Simulation summary

Compound & System & Method & Remark & Solution energy (taking up rock-salt CaO and giving off monoclinic HfO2) [eV per Ca] \\
\hline
freestanding HfO2 membrane with (001) faces and 6 cation layers, derived from the polar oIII polymorph (Pca2_1) & polar c axis, 1×2 cell, 2 OH⁻ on the P+ face and 2 H⁺ on the P− face, 1 Ca_Hf + 1 V_O per 52 Å² cell, Ca in the outermost cation layer of the P+ face & one-shot HSE06 on r2SCAN+rVV10 orbitals and geometries & not checked against measurements & -0.650 \\